Formula, Space group, System, Method, Remark, Formation energy [eV]
InAlN2, #122, "neutral Al_In center, 32-atom supercell, elemental reference states", GGA-PBEsol, -, -2.5
CdZn3S2Se2, #156, "neutral V_Zn center (next to 4 Se), 32-atom supercell, elemental reference states", DFT-LDA, doubtful: it includes the strain energy of another functional's geometry, 3.6